We ran transition-state theory on PBE0-D3(BJ) on the gas-phase reaction Si2H6 + HF → SiH2(SiH3)F + H2 (remark: not checked against measurements; the barrier from the reactants' complex may be much higher) and found that its log10 of the pseudo-first-order rate constant in s⁻¹ at 100 Pa of co-reactant and 200 °C is -9.9, its log10 of the pseudo-first-order rate constant in s⁻¹ at 100 Pa of co-reactant and 300 °C is -7.5 and its log10 of the pseudo-first-order rate constant in s⁻¹ at 100 Pa of co-reactant and 400 °C is -5.8.

We ran transition-state theory on r2SCAN-D4//PBE0-D3(BJ) on the gas-phase reaction SeI2 + H2O → SeI(OH) + HI (remark: not checked against measurements; the barrier from the reactants' complex may be much higher) and found that its log10 of the pseudo-first-order rate constant in s⁻¹ at 100 Pa of co-reactant and 200 °C is -9.1, its log10 of the pseudo-first-order rate constant in s⁻¹ at 100 Pa of co-reactant and 300 °C is -7.1 and its log10 of the pseudo-first-order rate constant in s⁻¹ at 100 Pa of co-reactant and 400 °C is -5.6.

We ran transition-state theory on ωB97M-V//PBE0-D3(BJ) on the gas-phase reaction Ni(dmamp)2 + NH3 → Ni(NH2)(dmamp) + Hdmamp (dmamp: 1-dimethylamino-2-methyl-2-propoxo) (remark: not checked against measurements; the saddle lies below the separated products; a ground state's spin is unsure; spin-contaminated; the products need a change of spin; the barrier from the reactants' complex may be much higher) and found that its log10 of the pseudo-first-order rate constant in s⁻¹ at 100 Pa of co-reactant and 200 °C is -6.3, its log10 of the pseudo-first-order rate constant in s⁻¹ at 100 Pa of co-reactant and 300 °C is -4.8 and its log10 of the pseudo-first-order rate constant in s⁻¹ at 100 Pa of co-reactant and 400 °C is -3.6.

We ran transition-state theory on r2SCAN-D4//PBE0-D3(BJ) on the gas-phase reaction SbH3 + NH3 → SbH2(NH2) + H2 (remark: not checked against measurements; the barrier from the reactants' complex may be much higher) and found that its log10 of the pseudo-first-order rate constant in s⁻¹ at 100 Pa of co-reactant and 200 °C is -15.2, its log10 of the pseudo-first-order rate constant in s⁻¹ at 100 Pa of co-reactant and 300 °C is -11.9 and its log10 of the pseudo-first-order rate constant in s⁻¹ at 100 Pa of co-reactant and 400 °C is -9.6.

We ran transition-state theory on ωB97M-V//PBE0-D3(BJ) on the gas-phase reaction AsI3 + NH3 → AsI2(NH2) + HI (remark: not checked against measurements; the saddle lies below the separated products; the barrier from the reactants' complex may be much higher) and found that its log10 of the pseudo-first-order rate constant in s⁻¹ at 100 Pa of co-reactant and 200 °C is -3.3, its log10 of the pseudo-first-order rate constant in s⁻¹ at 100 Pa of co-reactant and 300 °C is -2.2 and its log10 of the pseudo-first-order rate constant in s⁻¹ at 100 Pa of co-reactant and 400 °C is -1.4.

We ran transition-state theory on ωB97M-V//PBE0-D3(BJ) on the gas-phase reaction Ir(allyl)(chd) + NH3 → Ir(NH2)(chd) + propene (chd: 1,3-cyclohexadiene) (remark: not checked against measurements; the barrier from the reactants' complex may be much higher) and found that its log10 of the pseudo-first-order rate constant in s⁻¹ at 100 Pa of co-reactant and 200 °C is -6.1, its log10 of the pseudo-first-order rate constant in s⁻¹ at 100 Pa of co-reactant and 300 °C is -4.6 and its log10 of the pseudo-first-order rate constant in s⁻¹ at 100 Pa of co-reactant and 400 °C is -3.6.

When the gas-phase reaction Sn(OiPr)4 + NH3 → Sn(NH2)(OiPr)3 + iPrOH is calculated with transition-state theory on ωB97M-V//PBE0-D3(BJ) (remark: not checked against measurements; the saddle lies below the separated products; the barrier from the reactants' complex may be much higher), the log10 of the pseudo-first-order rate constant in s⁻¹ at 100 Pa of co-reactant and 200 °C is 0.6, the log10 of the pseudo-first-order rate constant in s⁻¹ at 100 Pa of co-reactant and 300 °C is 0.9 and the log10 of the pseudo-first-order rate constant in s⁻¹ at 100 Pa of co-reactant and 400 °C is 1.2.

When the gas-phase reaction AlH3 + NH3 → AlH2(NH2) + H2 is calculated with transition-state theory on ωB97M(2)//PBE0-D3(BJ) (remark: not checked against measurements; the barrier from the reactants' complex may be much higher), the log10 of the pseudo-first-order rate constant in s⁻¹ at 100 Pa of co-reactant and 200 °C is 2.2, the log10 of the pseudo-first-order rate constant in s⁻¹ at 100 Pa of co-reactant and 300 °C is 2.4 and the log10 of the pseudo-first-order rate constant in s⁻¹ at 100 Pa of co-reactant and 400 °C is 2.6.